Tl2S (space group P31m); r²SCAN+rVV10; bulk over shear modulus: 2.09; longitudinal sound speed: 2.09 km/s; transverse sound speed: 1.13 km/s; mean sound speed: 1.26 km/s; Debye temperature: 122 K; minimum lattice thermal conductivity: 0.26 W/(m K)
YCoZn (space group C2/m); DFT-r2SCAN (remark: metallic, and in good metals electrons carry most of the heat); bulk over shear modulus: 3.04; longitudinal sound speed: 4.32 km/s; transverse sound speed: 2.07 km/s; mean sound speed: 2.32 km/s; Debye temperature: 264 K; minimum lattice thermal conductivity: 0.68 W/(m K)
YbTl3 (space group Pm-3m); DFT-r2SCAN (remark: metallic, and in good metals electrons carry most of the heat); bulk over shear modulus: 2.55; longitudinal sound speed: 2.26 km/s; transverse sound speed: 1.15 km/s; mean sound speed: 1.29 km/s; Debye temperature: 127 K; minimum lattice thermal conductivity: 0.28 W/(m K)
V5Cr (space group Cmmm); DFT-r2SCAN (remark: metallic, and in good metals electrons carry most of the heat); bulk over shear modulus: 5.10; longitudinal sound speed: 5.63 km/s; transverse sound speed: 2.22 km/s; mean sound speed: 2.51 km/s; Debye temperature: 319 K; minimum lattice thermal conductivity: 1.0 W/(m K)
CaVSi2O7 (space group C2); r²SCAN+U; bulk over shear modulus: 2.07; longitudinal sound speed: 8.67 km/s; transverse sound speed: 4.70 km/s; mean sound speed: 5.24 km/s; Debye temperature: 697 K; minimum lattice thermal conductivity: 2.0 W/(m K)
BaZn2GaAl (space group I4mm); DFT-r2SCAN (remark: metallic, and in good metals electrons carry most of the heat); bulk over shear modulus: 1.56; longitudinal sound speed: 4.25 km/s; transverse sound speed: 2.50 km/s; mean sound speed: 2.77 km/s; Debye temperature: 293 K; minimum lattice thermal conductivity: 0.65 W/(m K)
CsDyZnSe3 (space group Cmcm); r²SCAN+rVV10; bulk over shear modulus: 1.52; longitudinal sound speed: 3.15 km/s; transverse sound speed: 1.87 km/s; mean sound speed: 2.07 km/s; Debye temperature: 199 K; minimum lattice thermal conductivity: 0.40 W/(m K)
Sr3P2O2S6 (space group P-3m1); DFT-r2SCAN; bulk over shear modulus: 2.98; longitudinal sound speed: 4.29 km/s; transverse sound speed: 2.07 km/s; mean sound speed: 2.33 km/s; Debye temperature: 245 K; minimum lattice thermal conductivity: 0.59 W/(m K)